compound; symmetry; functional; result
Co2CrGe; P4/mmm; r2SCAN meta-GGA; "Co 3d contribution to N(EF) in states per eV per Co atom 0.21; Cr 3d contribution to N(EF) in states per eV per Cr atom 0.63; Ge 4s contribution to N(EF) in states per eV per Ge atom 0.034; Ge 4p contribution to N(EF) in states per eV per Ge atom 0.065"
PbZnIn2O6; R3; r2SCAN meta-GGA; "basal-plane hole effective mass 3.4 m_0; c-axis hole effective mass 6.3 m_0"
RaMoN3; C2/m; r2SCAN meta-GGA; "NN N–N separation 1.31 Å; Mo–N nearest-neighbor distance 1.77 Å; Ra–N nearest-neighbor distance 2.76 Å"
Y5Fe2Au; I4/mcm; r2SCAN meta-GGA; "principal component of the electric field gradient at the iron site -2.51 ×10²¹ V/m²; EFG asymmetry (Fe) 0.30"